Ge/Si0.84375Ge0.15625 on Si0.25Ge0.75(001) by HSE06+SOC => conduction band offset ΔEc (positive if lower in Ge) -0.602 eV, valence band offset ΔEv (positive if lower in Si0.84375Ge0.15625) 0.576 eV, calculated energy gap of Ge 0.704 eV, calculated energy gap of Si0.84375Ge0.15625 0.678 eV
W3Ta on top of a-HfO2 by r²SCAN (remark: a learned potential made the glass; this method failed a lab check: effective work function on HfO₂) => effective work function (EWF) 3.810 eV
zinc-blende ZnTe(110) on monoclinic SrNb2O6(010) by r2SCAN+rVV10 with HSE06 band edges => valence band offset ΔEv (positive if lower in SrNb2O6) 3.18 eV, conduction band offset ΔEc (positive if lower in SrNb2O6) 0.71 eV
film of In(101) on BeO(11−20) (wurtzite structure) by r2SCAN+rVV10 (remark: this method failed a lab check: a work of adhesion's change between two substrates) => interfacial cleavage energy 0.34 J/m2, min(W_sep, 2γ_metal) 0.34 J/m2, contact angle (CA) 110 degrees
P-3m1 Ba5Ta4O15(0001) on P-3m1 Mg3Nb6O11(0001) by r2SCAN+rVV10 with HSE06 band edges => valence band offset ΔEv (positive if lower in Mg3Nb6O11) -3.71 eV, conduction band offset ΔEc (positive if lower in Mg3Nb6O11) -0.54 eV
Pm-3m LaAlO3(100) on Pnma Na2S5(011) by r2SCAN+rVV10 with HSE06 band edges => valence band offset ΔEv (positive if lower in Na2S5) -0.21 eV, conduction band offset ΔEc (positive if lower in Na2S5) 1.88 eV
GaN–a-Si0.6Nb0.4O2.2 interface by r²SCAN (remark: a learned potential made the glass) => gate dielectric density 2.787 g/cm^3, optical dielectric constant of the insulator 2.722
ferroelectric orthorhombic HfO2(210) covered by TaN(11-20) [P-6m2] by r2SCAN+rVV10 (remark: this method failed a lab check: work of separation) => work of separation (WoS) 2.23 J/m2
film of Fe(110) on Hf-ended SrHfO3(101) (orthorhombic perovskite structure) by r2SCAN+rVV10 => interface distance d_int 2.10 Å
R-3m NaErS2(10-14) on Ibam SiS2(010) by r2SCAN+rVV10 with HSE06 band edges (remark: 4f levels left out) => valence band offset ΔEv (positive if lower in SiS2) 1.58 eV, conduction band offset ΔEc (positive if lower in SiS2) 0.84 eV
Fm-3m Au(111) on F-43m SiC(110) by r2SCAN+rVV10 (remark: this method failed a lab check: work of separation) => work of separation (WoS) 2.25 J/m2
ScIr2 contact on Ge(111) by r²SCAN => interfacial energy 0.24 J/m2
LaPd5 on InGaP2(001) by r2SCAN with HSE06 band edges (remark: this method failed its lab check) => n-type barrier height 0.90 eV, p-type barrier height 0.84 eV
tetragonal InGaSb2(112) [zincblende (110)] on chalcopyrite CuInTe2(110), fit 2 by r2SCAN+rVV10 with dielectric-dependent hybrid r2SCAN band edges (remark: not checked against measurements) => valence band offset ΔEv (positive if lower in CuInTe2) 0.38 eV, conduction band offset ΔEc (positive if lower in CuInTe2) -0.34 eV
GaN–a-Si0.6Al0.4O0.72N0.72 interface by dielectric-dependent PBE0 (remark: a learned potential made the glass) => calculated insulator band gap 5.836 eV
orthorhombic SrZnO2(101) covered by tetragonal FeF2(110) by r2SCAN+rVV10 => work of separation (WoS) 1.19 J/m2, smallest cross-interface atomic separation 1.91 Å, interface dipole potential 1.56 eV